| crystal | symmetry | system | method | remark | result |
|---|---|---|---|---|---|
| NdFe2Si2 | I4/mmm | (101) surface, 7.3 Å film | GGA-PBEsol | - | γ_surf 2.34 J/m² |
| Ga8TeSe6S | P3m1 | neutral Se vacancy (site 3 of 6), 48-atom cell | HSE06+D3(BJ) | - | computed largest gap near EF 0.605 eV; computed highest occupied to lowest unoccupied eigenvalue gap 0.605 eV |
| BaAg2SiSe2Te2 | C2 | (1 0 0) facet, d_slab = 11.0 Å | HISS | doubtful: the cells may differ in a second way, such as a distortion that only some of them made, so their differences needn't come from the stated change | computed energy gap 2.29 eV |
| Ti2MoNi9 | P4/mmm | iron replacing nickel (FeNi) (site 3 of 4), 1/36 substitution | PET-OMat-S (machine-learned potential) | - | substitution energy E_sub 0.08 eV |
| IrRh | Pmmn | (1 1 0) facet, d_slab = 8.8 Å | GGA-PBEsol | - | work function φ 5.47 eV |
| AgAuAs2O4 | Pm | - | r2SCAN+D3(BJ) | - | average distance between As and its 3 nearest neighbours 1.790 Å |
| MnFeSi2 | P4/mmm | Co substituting for Fe, 1 in 8 | GGA-PBEsol | - | average DOS within approximately ±0.4 eV of the Fermi level 0.702 states/eV per atom |
| BaSrRhO3 | C2/m | sulfur replacing oxygen (SO) (site 2 of 3), 1/18 substitution | r²SCAN | - | average DOS within approximately ±0.4 eV of the Fermi level 0.389 states/eV per atom |
| ZrNi2Si2 | I4/mmm | Ge substituting for Ni, 1 in 10 | r2SCAN+rVV10 | - | substitution energy E_sub 2.14 eV |
| V6RuCo | Pm-3 | nickel replacing cobalt (Ni_Co), 1/4 substitution | r2SCAN+rVV10 | - | average DOS within approximately ±0.4 eV of the Fermi level 0.846 states/eV per atom |
| Co5Ga3Sn2 | P21/m | neutral vacant tin site (VSn) (8-fold site), 40-atom supercell | r²SCAN | - | spin polarisation in the vicinity of the Fermi level -40.56 %; largest atomic spin magnetic moment 1.621 μ_B |
| Ca2AlF8 | C2/m | (1 0 0) facet, d_slab = 13.1 Å | HSE | doubtful: it includes the strain energy of another functional's geometry | γ_surf 0.57 J/m² |